Calculated properties

* triclinic C12H18Cd2Cl4N6Te2 (P-1, No. 2): HSE06+D3(BJ) bulk modulus K 13 GPa
* Nb3Ta5 (P4/mmm): MACE-MPA-0 (machine-learned potential) bulk modulus K 181 GPa
* rhombohedral Mg4PdPt2 (R-3m, No. 166): MACE-MPA-0 (machine-learned potential) bulk modulus K 81 GPa
* cubic LaPo (Fm-3m, No. 225): optB88-vdW bulk modulus K 51 GPa
* orthorhombic Sr2CrO3H (Immm, No. 71): r2SCAN meta-GGA (remark: not the ground state) bulk modulus K 119 GPa
* hexagonal WNbS4 (P-6m2, No. 187): rev-vdW-DF2 bulk modulus K 57 GPa
* SC16 AlAs: DFT (PBEsol) bulk modulus K 72 GPa; vs experiment: AlAs (zincblende, F-43m): bulk modulus 77 GPa
* trigonal Hg3Zn5S7Se (P3m1, No. 156): Stillinger-Weber (force field) bulk modulus K 84 GPa
* tetragonal Ta4Os2NiPdSn4 (I-4, No. 82): MACE-MPA-0 (machine-learned potential) bulk modulus K 178 GPa
* cubic Sr3SnS (Pm-3m, No. 221): DFT (PBEsol) bulk modulus K 35 GPa
* rhombohedral SrBiFeZrO6 (R3, No. 146): HSE06 hybrid DFT (remark: not the ground state) bulk modulus K 123 GPa
* MnCo2Ni9 (I4/mmm), I4/mmm order with 67% unlike pairs: DFT (PBEsol) bulk modulus K 224 GPa
* Cd2Zn2STe3 (R3m), on the lattice of Mg2Zn2STe3: DFT (PBEsol) bulk modulus K 52 GPa
* Pt3CoGe4 (Pm): PET-OMat-S (machine-learned potential) bulk modulus K 141 GPa
* trigonal Cs3H2F (P-3m1, No. 164): DFT (PBEsol) bulk modulus K 14 GPa
* tetragonal Sc4RuIr (I422, No. 97), pressurized to 4 GPa: PET-OMat-S (machine-learned potential) bulk modulus K 112 GPa
* cubic CrMn3 (Pm-3m, No. 221): r2SCAN meta-GGA bulk modulus K 298 GPa
* BiSbTe (Pnma), on the lattice of BiAsTe: r2SCAN meta-GGA bulk modulus K 36 GPa
* rhombohedral In2Ga3Al2N7 (R3m, No. 160): PET-OMat-S (machine-learned potential) bulk modulus K 153 GPa
* trigonal InGa2Al3As6 (P3m1, No. 156), lattice fixed to that of InGa2Al3P6: r2SCAN meta-GGA bulk modulus K 112 GPa
* Sr2Zr2N5 (P4/mmm): DFT (PBEsol) bulk modulus K 117 GPa
* orthorhombic SrCaMgPAs (Cmc21, No. 36): DFT (PBEsol) bulk modulus K 46 GPa
* Ta3CdN (Cmcm): DFT (PBEsol) bulk modulus K 205 GPa
* monoclinic NbAs2 (C2/m, No. 12), initial symmetry C2/m: DFT (PBEsol) bulk modulus K 139 GPa
* tetragonal Hf3V2C3N2 (I4/mmm, No. 139), lattice fixed to that of Hf3Nb2C3N2: DFT (PBEsol) bulk modulus K 197 GPa
* Ti2CrIr2NiAl2 (P-4m2): DFT (PBEsol) bulk modulus K 209 GPa
* tetragonal Mn4PtPd2Ni3 (P4mm, No. 99): DFT (PBEsol) bulk modulus K 175 GPa
* tetragonal Co4Al3Si (P4/mmm, No. 123): DFT-LDA bulk modulus K 217 GPa
* tetragonal W5Mn3 (I4/mmm, No. 139): MACE-MPA-0 (machine-learned potential) bulk modulus K 234 GPa
* cubic Hf6InBi (Pm-3, No. 200): r2SCAN meta-GGA bulk modulus K 113 GPa
* rhombohedral InGa2Al3Sb6 (R3, No. 146): PET-MAD-S 1.6+D3(BJ) (machine-learned potential) bulk modulus K 50 GPa
* Co6PtGe4 (P3m1): SevenNet-0 (machine-learned potential) bulk modulus K 135 GPa